Calculated properties

Task: estimate the rev-vdW-DF2 result for a sheet of PbBr2.
Answer: electron affinity 4.40 eV

Q: What does HSE06@PBE give for a 2D sheet of WSe2 (parallel bilayer, Se-on-Se stacking)?
A: The electron affinity is 3.30 eV.

Task: estimate the HSE06 result for a 2D sheet of Bi2Te3.
Answer: electron affinity 4.21 eV

Q: What does PBE+SOC give for a 2D sheet of MoSe2 (bilayer, 180° twist, Se on top of Mo)?
A: The electron affinity is 3.91 eV.